{"formula": "monoclinic HfO2", "sg": "P21/c", "case": "Ti on Hf's site next to interstitial H, charge +1, atom: O with 1 H at 0.98 Å, 1 Ti at 2.13 Å and 2 Hf at 2.21 to 2.27 Å, 1.0 Å from the defect", "xc": "HSE06 ΔSCF on r²SCAN geometries", "remark": "such values missed their lab check", "O 1s core-level shift relative to the same site in the perfect crystal [eV]": 2.31, "O 1s core-level binding energy shift relative to the average over O sites in the perfect crystal [eV]": 2.05}
{"formula": "amorphous gallium zinc oxide with an atomic Ga:Zn ratio of 2:1", "case": "O atom (of a hydroxyl; neighbours Ga at 1.90 Å (which has 4 O), Zn at 1.99 Å (4 O), Zn at 2.19 Å (4 O); H at 1.005 Å; 1.01 Å from the defect) at interstitial H (charge -1; as a hydroxyl; nearest metals Ga at 2.4 Å, Zn at 2.4 Å, Ga at 2.7 Å, Ga at 2.9 Å and Ga at 2.9 Å)", "xc": "r²SCAN ΔSCF", "remark": "a learned potential made the glass; metals trap two of the electrons, and in HSE06 such forms are almost never as stable as charge +1; includes a lasting rearrangement of the glass; without the cell's charged background, about 0.2 eV higher per unit of positive charge", "ΔBE(O 1s) relative to the O mean in the defect-free film [eV]": 1.53}
{"formula": "a-InGaZnO (In:Ga:Zn = 1:3:2)", "case": "O atom (of a hydroxyl; neighbours Ga at 1.86 Å (which has 4 O), Ga at 1.87 Å (4 O); H at 1.046 Å; 1.05 Å from the defect) at interstitial H (charge -1; as a hydroxyl; nearest metals Ga at 2.4 Å, Ga at 2.4 Å, In at 2.6 Å, In at 2.6 Å and Ga at 3.0 Å)", "xc": "HSE06 ΔSCF on r²SCAN geometries", "remark": "a learned potential made the glass; it may ionize in a larger cell; metals trap two of the electrons, and in HSE06 such forms are almost never as stable as charge +1; without the cell's charged background, about 0.2 eV higher per unit of positive charge", "ΔBE(O 1s) relative to the O mean in the defect-free film [eV]": 1.29}
{"formula": "Si(100)-(2×1), with one H on each dimer atom", "case": "O atom (in C5H13AlO; bonded to C and Al, and to Si of the surface) of reacted AlMe2(OiPr) (inserted into a surface Si-Si bond), coverage 0.85 per nm²", "xc": "r²SCAN ΔSCF on r²SCAN+rVV10 geometries", "remark": "not checked against measurements; other products may be lower", "O 1s core-level shift with respect to O bound to C and Al in gaseous dimethylaluminum isopropoxide [eV]": 0.86, "initial-state part of the O 1s shift (relative to O bonded to C and Al in gaseous AlMe2(OiPr)) [eV]": 2.75, "final-state (screening) part of the O 1s shift (relative to O bonded to C and Al in gaseous AlMe2(OiPr)) [eV]": -1.89}
{"formula": "clean TiN(100) surface", "case": "O atom (bonded to C, and to Ti of the surface; O-C 1.23 Å, O-surface Ti 2.11 Å) of intact adsorbed Mo(CO)6, θ = 0.86 nm⁻²", "xc": "r²SCAN ΔSCF on r²SCAN+rVV10 geometries", "remark": "not checked against measurements", "O 1s XPS chemical shift (work function of the adsorbate-free surface added) from O bound to C in gas-phase molybdenum hexacarbonyl [eV]": -5.27, "initial-state part of the O 1s shift (relative to O bonded to C in gaseous hexacarbonylmolybdenum, after adding the adsorbate-free surface's work function) [eV]": -2.63, "final-state (screening) part of the O 1s shift (relative to O bonded to C in gaseous hexacarbonylmolybdenum, after adding the adsorbate-free surface's work function) [eV]": -2.64}
{"formula": "monoclinic HfO2(010) between W(110) electrodes with 5.6 more O per nm²", "case": "O atom (bonded to 1 Hf at 2.11 Å and 3 W at 2.12 to 2.18 Å; 2.8 Å from the defect's centre; 1.2 Å outside the electrode's outer plane) at a W vacancy (in the electrode's outer plane) in a stack", "xc": "r²SCAN ΔSCF", "remark": "atoms' shifts narrowly missed their lab check; one small model of the interface; the shift's zero is unsure by a few tenths of an eV", "O 1s XPS chemical shift relative to the average binding energy 3–5.5 Å from the metal electrode in defect-free monoclinic HfO2(010) [eV]": 0.78}
{"formula": "amorphous phase of InGaZnO4 (270 K/ps quench)", "case": "O atom (of a hydroxyl; neighbours Ga at 1.92 Å (which has 4 O), Ga at 2.12 Å (5 O), Zn at 2.28 Å (5 O); H at 1.014 Å; 1.01 Å from the defect) at interstitial H (charge -1; as a hydroxyl; nearest metals Ga at 2.5 Å, Ga at 2.6 Å, Zn at 2.6 Å, In at 2.7 Å and Ga at 2.8 Å)", "xc": "LAK ΔSCF on r²SCAN geometries", "remark": "a learned potential made the glass; it may ionize in a larger cell; metals trap two of the electrons, and in HSE06 such forms are almost never as stable as charge +1; includes a lasting rearrangement of the glass; without the cell's charged background, about 0.2 eV higher per unit of positive charge", "ΔBE(O 1s) relative to the O mean in the defect-free film [eV]": 2.21}
{"formula": "amorphous HfO2 on amorphous InGa3Zn2O8", "case": "O atom (bonded to 2 Ga at 1.86 to 1.98 Å and 1 In at 2.22 Å; 2.5 Å from the defect's centre; 2.4 Å into the amorphous InGa3Zn2O8 from the interface) at an O vacancy (charge +2; 2.5 Å into the amorphous InGa3Zn2O8 from the interface) in a stack", "xc": "PBEsol ΔSCF on HSE06 geometries", "remark": "atoms' shifts narrowly missed their lab check; one small model of the interface; includes a wider rearrangement of the stack", "O 1s XPS peak shift toward higher binding energy from the average position inside the amorphous InGa3Zn2O8 before the defect is introduced [eV]": 0.03, "initial-state term of the O 1s XPS chemical shift, measured from the mean peak position within the amorphous InGa3Zn2O8 layer of the model without the defect [eV]": 0.18, "O 1s CLS, screening part (ref. mean line inside defect-free a-InGa3Zn2O8) [eV]": -0.15}
{"formula": "HfO2/nitrided SiO2 on Si(001)", "case": "O atom (bonded to 2 Si at 1.64 to 1.69 Å with an angle of 144°; 3.4 Å from the defect's centre; 1.2 Å into the amorphous SiO2 from the Si/SiO2 interface at the channel's lower face) at a Si dangling bond (backed by three Si) (charge 0; spin moment 1 μB; 0.5 Å into the Si from the Si/SiO2 interface at the channel's lower face) in a stack", "xc": "HSE06 ΔSCF", "remark": "atoms' shifts narrowly missed their lab check; one small model of the interface; the mean of any spin-split line", "O 1s core-level shift relative to the same atom in the defect-free structure [eV]": 0.00}
{"formula": "SiO2 film on Si3N4", "case": "O atom (bonded to 2 Si at 1.59 to 1.63 Å with an angle of 132°; 4.3 Å from the defect's centre; 0.9 Å into the amorphous SiO2 from the interface) at an O vacancy (charge -1; spin moment 1 μB; 2.7 Å into the amorphous SiO2 from the interface) in a stack", "xc": "r²SCAN ΔSCF on HSE06 geometries", "remark": "atoms' shifts narrowly missed their lab check; one small model of the interface; the mean of any spin-split line", "O 1s XPS peak shift toward higher binding energy from the average position inside the amorphous SiO2 before the defect is introduced [eV]": -1.16}
{"formula": "Al2O3 on InGaZnO4 (both amorphous)", "case": "O atom (bonded to 1 Ga at 1.87 Å and 2 In at 2.07 to 2.15 Å; 1.3 Å into the amorphous InGaZnO4 from the interface) in a stack", "xc": "PBEsol ΔSCF on HSE06 geometries", "remark": "atoms' shifts narrowly missed their lab check; one small model of the interface", "oxygen 1s binding energy minus its average over the interior of the amorphous InGaZnO4 layer [eV]": -0.13, "initial-state contribution to the O 1s core-level shift relative to the mean line inside the amorphous InGaZnO4 [eV]": -0.37, "O 1s final-state shift vs. the mean BE inside the a-InGaZnO4 layer [eV]": 0.24}
{"formula": "a-InGaZnO (In:Ga:Zn = 5:1:6)", "case": "O atom (neighbours Ga at 1.89 Å (which has 5 O), Zn at 1.94 Å (4 O), Zn at 2.07 Å (5 O), In at 2.21 Å (5 O); 3.53 Å from the defect) at interstitial H (charge -1; as H on metal; nearest metals In at 1.9 Å, In at 1.9 Å, In at 2.8 Å, Zn at 3.0 Å and Zn at 3.2 Å)", "xc": "LAK ΔSCF on r²SCAN geometries", "remark": "not checked against measurements; a learned potential made the glass; usually not the lowest form at this charge; without the cell's charged background, about 0.2 eV higher per unit of positive charge", "ΔBE(O 1s) relative to the O mean in the defect-free film [eV]": 0.15}
{"formula": "alpha-quartz O2Si", "case": "nitrogen in an interstitial position (N_{i}), charge -1, atom: O with 1 N at 1.46 Å and 1 Si at 1.83 Å, part of the defect", "xc": "PBEsol ΔSCF on r²SCAN geometries", "remark": "such values missed their lab check", "O 1s core-level shift relative to the perfect crystal [eV]": -2.03}
{"formula": "amorphous indium zinc oxide with an atomic In:Zn ratio of 5:1", "case": "O atom (neighbours In at 2.09 Å (which has 5 O), In at 2.11 Å (5 O), In at 2.35 Å (6 O), In at 2.39 Å (6 O)), no defects, quench #2", "xc": "r²SCAN ΔSCF", "remark": "not checked against measurements; a learned potential made the glass", "ΔBE(O 1s) relative to the O mean in the defect-free film [eV]": 0.53}
{"formula": "Al2O3 on In3GaZn2O8 (both amorphous)", "case": "O atom (bonded to 1 H at 1.00 Å and 2 Al at 1.80 to 1.83 Å; bonded to the added H; 2.0 Å into the amorphous Al2O3 from the interface) at an O vacancy with added 2 H (charge +4; 0.3 Å into the amorphous In3GaZn2O8 from the interface) in a stack", "xc": "HSE06 ΔSCF", "remark": "atoms' shifts narrowly missed their lab check; one small model of the interface; includes a wider rearrangement of the stack; the passivant doesn't stay bonded at the defect; a lower structure may be missing; includes this model's interface dipole", "O 1s XPS peak shift toward higher binding energy from the average position inside the amorphous In3GaZn2O8 before the defect is introduced [eV]": 3.31}
{"formula": "amorphous Al2O3/monolayer MoS2 stack", "case": "O atom (bonded to 2 Al at 1.71 to 1.87 Å with an angle of 90°; 0.0 Å from the defect's centre; 1.3 Å into the amorphous Al2O3 from the interface) at an O dangling bond (backed by one Al) (charge -1; 1.3 Å into the amorphous Al2O3 from the interface) in a stack", "xc": "HSE06 ΔSCF on HSE06+D3(BJ) geometries", "remark": "atoms' shifts narrowly missed their lab check; one small model of the interface", "O 1s XPS peak shift toward higher binding energy from the average position inside the amorphous Al2O3 before the defect is introduced [eV]": -2.52}